- Cu2HgSnSeS3 (space group Cm): LAK (remark: doubtful: it includes the strain energy of another functional's geometry) ΔE_f -0.38 eV per atom